DFT results

Calculations on TiO2 (space group P4_2/mnm) (rutile type, shear system (001)[010], other stress components held at zero) with r2SCAN (remark: past the first instability in r2SCAN) yield a d(Ti–O) of the most stretched bond at shear strain γ = 3.5% of 1.981 Å, a d(Ti–O) of the most stretched bond at shear strain γ = 7% of 1.982 Å, a d(Ti–O) of the most stretched bond at shear strain γ = 10.5% of 1.983 Å, a d(Ti–O) of the most stretched bond at shear strain γ = 14% of 1.986 Å, a d(Ti–O) of the most stretched bond at shear strain γ = 17.5% of 1.992 Å and a d(Ti–O) of the most stretched bond at shear strain γ = 21% of 2.002 Å.